DFT results

[MACE-MPA-0 (machine-learned potential)] monoclinic NiV2S4 (nickel vanadium sulfide) (C2/m), (001) slab, 15.6 Å slab: γ_surf = 1.31 J m-2
[r2SCAN+SOC] cubic Ba2LuWO6 (barium lutetium tungsten oxide) (Fm-3m), strontium atom occupying a lutetium lattice site (Sr_Lu), 1/4 substitution (remark: doubtful: it includes the strain energy of another functional's geometry): substitution energy = 1.93 eV
[optB88-vdW] Li2MgIrO4 (P2/m): DOS within ~0.4 eV of EF = 0.503 states/eV per atom, spin polarization P close to the Fermi level = -5.73 %, largest atomic spin magnetic moment = 0.110 μB
[r2SCAN+rVV10] tetragonal W-Mo-Al compound WMoAl2 (P4mm), (110) slab, 6.8 Å slab: calculated bandgap energy = 0.00 eV
[r2SCAN+rVV10] tetragonal Mg-Ru-Al compound MgRu2Al3 (P4/mmm), calcium atom occupying a magnesium lattice site (Ca_Mg), 1/9 substitution (remark: doubtful): DOS within ~0.4 eV of EF = 0.244 states/eV per atom
[DFT-LDA] cubic Sc5AgSe8 (scandium silver selenide) (F-43m) (remark: doubtful: it includes the strain energy of another functional's geometry): enthalpy of formation = -1.47 eV atom⁻¹
[DFT-LDA] orthorhombic As1 Ga8 P6 Sb1 (Amm2), neutral phosphorus vacancy (V_P) (site 3 of 3), 32-atom simulation cell, with respect to the elemental phases (remark: doubtful: it includes the strain energy of another functional's geometry): formation enthalpy = 3.48 eV
[r2SCAN+rVV10+SOC] orthorhombic Ca2 Ge1 S4 (Fddd), (010) slab, 12.1 Å slab (remark: doubtful: it includes the strain energy of another functional's geometry): γ_surf = 0.75 J m-2
[r2SCAN meta-GGA] MgLaCu (P-62m), (10-10) surface, 6.6 Å film: calculated bandgap energy = 0.00 eV
[HSE12] Y2IrSi (Amm2), (010) surface, 10.3 Å film: DOS within ~0.2 eV of EF = 0.455 states/eV per atom
[HSEsol] cubic Co-Fe-Al compound Co2FeAl (Fm-3m), gallium atom occupying an aluminum lattice site (Ga_Al), 1/8 substitution: DOS within ~0.4 eV of EF = 0.420 states/eV per atom, spin polarization P close to the Fermi level = -38.48 %, net spin magnetization integrated over the cell = 40.69 μB, largest atomic spin magnetic moment = 3.163 μB
[r2SCAN meta-GGA] rhombohedral ZrHgS2 (zirconium mercury sulfide) (R-3m), neutral mercury antisite on the zirconium site (Hg_Zr), 28-atom simulation cell, with respect to the elemental phases (remark: doubtful: it includes the strain energy of another functional's geometry): formation enthalpy = 5.32 eV
[DFT (PBEsol)] MgYPt4Al2, (11-20) film, about 9 Å thick (on the ordered crystal's own axes): workfunction = 4.43 eV
[PET-MAD-S 1.6 (machine-learned potential)] monoclinic C1 N1 Se2 Y4 (P2/m), neutral selenium vacancy (V_Se) (site 2 of 2), 32-atom simulation cell, with respect to the elemental phases: formation enthalpy = 4.76 eV
[DFT (PBEsol)] rhombohedral C1 Cr1 N4 Ti4 (R3m): DOS within ~0.4 eV of EF = 0.397 states/eV per atom, spin polarization P close to the Fermi level = 5.80 %, largest atomic spin magnetic moment = 1.997 μB
[TM] InGaSTe (R3m), sheet, 1 layer: calculated lowest direct bandgap = 1.811 eV
[OFR2] rhombohedral ZrTi6Sn3Si (zirconium titanium tin silicide) (R3m): enthalpy of formation = -0.49 eV atom⁻¹
[DFT (PBEsol)] ilmenite LiNbO3, rhenium atom occupying a niobium lattice site (Re_Nb), 1/8 substitution: calculated widest gap in the density of states around EF = 2.694 eV, calculated occupied-unoccupied gap = 0.000 eV [expt.: undoped LiNbO3 (R3c): band gap = 4.0 eV (approximate)]
[BEEF-vdW] orthorhombic La-Ni-In compound LaNi2In (Pmma), gallium atom occupying an indium lattice site (Ga_In), 1/8 substitution: DOS within ~0.4 eV of EF = 0.678 states/eV per atom
[DFT (PBEsol)] rhombohedral C2 Si1 Ti1 (R3m), (11-20) slab, 7.9 Å slab (remark: doubtful: the cells may differ in a second way, such as a distortion that only some of them made, so their differences needn't come from the stated change): electron affinity = 4.16 eV
[HSE06 hybrid DFT] CoPt (P4/nmm), (001) surface, 14.4 Å film (remark: doubtful: the cells may be in different spin or electronic states, so their differences needn't come from the stated change): DOS within ~0.2 eV of EF = 0.344 states/eV per atom, spin polarization P close to the Fermi level = -29.63 %, largest atomic spin magnetic moment = 2.270 μB
[r2SCAN meta-GGA] Ag10In3SnSb2 (Pm), neutral In vacancy (next to 12 Ag), 32-atom cell (remark: doubtful: a label or description may not fit the structure that was computed): average displacement of first-nearest-neighbor atoms away from the defect site = -0.254 Å
[HSE06 hybrid DFT] perovskite MnTiO3, (001) slab, 10.2 Å slab (remark: not the ground state; doubtful: the cells may differ in a second way, such as a distortion that only some of them made, so their differences needn't come from the stated change): calculated bandgap energy = 3.15 eV
[PBEsol+D3] triclinic Mg1 O7 S2 (P-1), gold atom occupying a magnesium lattice site (Au_Mg) (site 1 of 2), 1/4 substitution: calculated widest gap in the density of states around EF = 3.265 eV, calculated occupied-unoccupied gap = 0.597 eV
[DFT-LDA] rhombohedral La-Y-Bi compound LaYBi2 (R-3m), (11-20) slab, 6.8 Å slab: workfunction = 3.85 eV
[HSE06 hybrid DFT] SrO2 (Immm), (100) surface, 10.5 Å film: calculated bandgap energy = 3.31 eV
[r2SCAN+D3(BJ)] orthorhombic Sc2HfPd3Ge3 (scandium hafnium palladium germanide) (Amm2), (010) slab, 5.8 Å slab: DOS within ~0.2 eV of EF = 0.570 states/eV per atom
[DD-r2SCANH] Fr2AgSbCl6 (Fm-3m), neutral Cl vacancy, 30-atom cell: calculated widest gap in the density of states around EF = 2.174 eV, calculated occupied-unoccupied gap = 2.174 eV, net spin magnetization integrated over the cell = 1 μB, largest atomic spin magnetic moment = 0.400 μB
[DFT-LDA] orthorhombic Ru-Co-Al compound RuCoAl (Cmcm): magnetization M = 0.55 Bohr magnetons per atom
[HISS] CaZn3Ga (I4mm), (100) surface, 4.2 Å film: calculated bandgap energy = 0.00 eV
[PBEsol+D3(BJ)] monoclinic As2 In5 Sb3 (Cm), tin atom occupying an antimony lattice site (Sn_Sb) (site 2 of 3), 1/9 substitution (remark: doubtful: it includes the strain energy of another functional's geometry): substitution energy = 0.54 eV
[r2SCAN meta-GGA] rhombohedral C2 Hf3 N2 Zr1 (R3m), silicon atom occupying a carbon lattice site (Si_C) (next to 3 Hf and 3 Zr), 1/8 substitution: unit cell dimension a = 3.286 Å, c = 32.24 Å, ⟨d⟩ from the doped site to its 6 NNs = 2.444 Å, relative variation of the volume per atom = 3.081 %